Simulation summary

We ran PBEsol on the band of the rock of CH3 bonded to C (mixed with the C-C stretch of CH3 bonded to C; the 3rd highest in wavenumber of 3 such; 2 modes per cell) at the reacting site after the step O-SiMe3* + AlMe2(OiPr) → O-AlMe(OiPr)* + SiMe4 (earlier: SiMe3(NMe2) binds at O-H and loses NMe2 as HNMe2) on α-cristobalite SiO2(101) with 4.9 single silanols per nm² (1.6 nm² cell) (remark: such values missed their lab check in r2SCAN+rVV10; the product may have lower forms) and found that its intensity-weighted ⟨ν̃_harm⟩ is 892 1/cm.